With SevenNet-0 (machine-learned potential), we obtain for Rb3RhF6 [P-3m1] a VRH shear modulus G of 8.39 GPa, an E_VRH of 20.65 GPa, a second-order elastic constant C11 of 23.06 GPa, a second-order elastic constant C12 of 6.34 GPa, a second-order elastic constant C13 of 3.55 GPa and a second-order elastic constant C33 of 45.39 GPa.

With PET-MAD-S 1.6 (machine-learned potential), we obtain for ordered Ca2AgIn0.5Ga0.5 [No. 166] a VRH shear modulus G of 19.71 GPa, an E_VRH of 51.68 GPa, a second-order elastic constant C11 of 81.83 GPa, a second-order elastic constant C12 of 32.64 GPa, a second-order elastic constant C13 of 22.40 GPa and a second-order elastic constant C33 of 92.22 GPa.

With SevenNet-0 (machine-learned potential), we obtain for Zr5ScFe4Cu2 [No. 139] a VRH shear modulus G of 10.64 GPa, an E_VRH of 31.12 GPa, a frequency of the highest optical mode at Γ in the computed cell of 234.0 cm-1, a ΔH_mix relative to Sc3Fe2Cu (P4/mmm) and Zr3Fe2Cu (P4/mmm) of -10.76 meV atom⁻¹ and a Voigt-Reuss-Hill Poisson ratio ν_VRH of 0.462.

Calculations on InBPSb [No. 156] with PBEsol yield a VRH shear modulus G of 47.29 GPa, an E_VRH of 117.9 GPa, a second-order elastic constant C11 of 145.1 GPa, a second-order elastic constant C12 of 42.88 GPa, a second-order elastic constant C13 of 29.97 GPa and a second-order elastic constant C33 of 205.6 GPa.

With PET-OMat-S (machine-learned potential), we obtain for ScIrCoGa [F-43m] a VRH shear modulus G of 70.80 GPa, an E_VRH of 186.5 GPa, a second-order elastic constant C11 of 243.0 GPa, a second-order elastic constant C12 of 132.9 GPa, a second-order elastic constant C44 of 83.79 GPa and a Voigt-Reuss-Hill Poisson ratio ν_VRH of 0.317.

Calculations on TaNb2Mo3 [P4/mmm] with SevenNet-0 (machine-learned potential) yield a VRH shear modulus G of 37.72 GPa, an E_VRH of 107.3 GPa, a second-order elastic constant C11 of 287.9 GPa, a second-order elastic constant C12 of 199.4 GPa, a second-order elastic constant C13 of 198.6 GPa and a second-order elastic constant C33 of 288.9 GPa.

Calculations on CoPd2 [No. 71] with PET-OMat-S (machine-learned potential) yield a VRH shear modulus G of 66.37 GPa, an E_VRH of 174.7 GPa, a Voigt-Reuss-Hill Poisson ratio ν_VRH of 0.316, a longitudinal sound speed in the polycrystalline material of 4.799 km/s, a transverse acoustic velocity v_T in polycrystalline form of 2.488 km/s and an elastic-constant Debye temperature T_D of 343.8 K.

With EAM (force field), we obtain for MoPt5 [Cmmm] a VRH shear modulus G of 51.68 GPa, an E_VRH of 144.9 GPa, a Voigt-Reuss-Hill Poisson ratio ν_VRH of 0.402, a longitudinal sound speed in the polycrystalline material of 4.020 km/s, a transverse acoustic velocity v_T in polycrystalline form of 1.628 km/s and an elastic-constant Debye temperature T_D of 221.5 K.

With PBEsol, we obtain for Al3N2P [No. 36] a VRH shear modulus G of 79.15 GPa, an E_VRH of 202.3 GPa, a Voigt-Reuss-Hill Poisson ratio ν_VRH of 0.278, an empirical Vickers hardness estimate of 11.95 GPa, a longitudinal sound speed in the polycrystalline material of 9.290 km/s and a transverse acoustic velocity v_T in polycrystalline form of 5.155 km/s.

Calculations on CaAu4Ag2 [No. 139] with PET-OMat-S (machine-learned potential) yield a VRH shear modulus G of 22.18 GPa, an E_VRH of 61.24 GPa, a second-order elastic constant C11 of 118.1 GPa, a second-order elastic constant C12 of 72.52 GPa, a second-order elastic constant C13 of 60.91 GPa and a second-order elastic constant C33 of 147.0 GPa.

With MACE-MPA-0 (machine-learned potential), we obtain for SrInGaO4 [No. 74] a VRH shear modulus G of 34.12 GPa, an E_VRH of 93.29 GPa, a frequency of the highest optical mode at Γ in the computed cell of 597.4 cm-1, a ΔH_mix relative to SrIn2O4 (Fd-3m) and SrGa2O4 (Fd-3m) of 9.928 meV atom⁻¹, a Voigt-Reuss-Hill Poisson ratio ν_VRH of 0.367 and a longitudinal sound speed in the polycrystalline material of 5.413 km/s.

With HSE06, we obtain for K2LiRhH6 [No. 225] a VRH shear modulus G of 17.26 GPa, an E_VRH of 44.04 GPa, a second-order elastic constant C11 of 40.71 GPa, a second-order elastic constant C12 of 28.82 GPa, a second-order elastic constant C44 of 33.95 GPa and a frequency of the highest optical mode at Γ in the computed cell of 1818 cm-1.